At the PET-OMat-S (machine-learned potential) level, ZnScAlSnN4 (Pm) shows a polycrystalline transverse sound velocity of 3.604 km s⁻¹ and a Debye temperature from elastic wave velocities of 507.3 K.